DFT results

r²SCAN predicts that cubic NbN (Fm-3m, no. 225) (under a constant hydrostatic pressure of 8 GPa, in tension along [111], other stresses relaxed, stress and strain counted from the hydrostatic state) (remark: in r2SCAN the structure is unstable, or nearly so, even before it's strained) has a distance between the Nb-N neighbours that the load stretches most (at 0% tensile strain) of 2.188 Å, a distance between the Nb-N neighbours that the load stretches most (at 1% tensile strain) of 2.190 Å, a distance between the Nb-N neighbours that the load stretches most (at 2.5% tensile strain) of 2.192 Å, a distance between the Nb-N neighbours that the load stretches most (at 5% tensile strain) of 2.198 Å, a distance between the Nb-N neighbours that the load stretches most (at 7.5% tensile strain) of 2.204 Å and a distance between the Nb-N neighbours that the load stretches most (at 10% tensile strain) of 2.211 Å.